hydrogenated amorphous SiCN with 21 atomic percent hydrogen (simulated as Si46N32C26H28), reaction Si-H + HF → Si-F + H2 of one molecule with one Si-H bond, local environment of one 1.47 Å bond selected for an energetically low transition state: target Si linked to 1 H, 2 N and 1 C, outgoing H to 1 Si; r2SCAN on r2SCAN+rVV10 geometries (remark: the same calculation in r2SCAN+rVV10 missed its lab check on reaction energies; the glass is a bond-switching model; this glass's gap and easiest reactions may be those of defects); reaction energy ΔE (from the isolated molecule and bare glass, byproduct released as gas, negative if favorable): -1.24 eV
lone Cu ad-atom on Mo(110); transition-state theory on r2SCAN+rVV10 (remark: this method missed its lab check on barriers); hop frequency per pathway in the easiest direction at 25 °C: 3.7e+07 s⁻¹; hop frequency per pathway in the easiest direction at 100 °C: 2.9e+08 s⁻¹; hop frequency per pathway in the easiest direction at 250 °C: 3.1e+09 s⁻¹; hop frequency per pathway in the easiest direction at 400 °C: 1.1e+10 s⁻¹
the gas-phase reaction AlCpI2 → AlCp + I2; r2SCAN-D4//PBE0-D3(BJ) (remark: the same calculation in ωB97M-V missed its lab check on main-group barriers; the saddle lies below the separated products; the program warned about an electronic state; a bond opens before this saddle, over an unknown barrier); enthalpy of activation at 298 K for a single step: 253.3 kJ mol⁻¹
the gas-phase dissociative electron attachment e⁻ + FeH(CO)2 → Fe(CO)2⁻ + H; ωB97M-V//ωB97X-D3(BJ) (remark: not checked against measurements; a ground state's spin is unsure; spin-contaminated); 0 K thermochemical threshold energy: 1.61 eV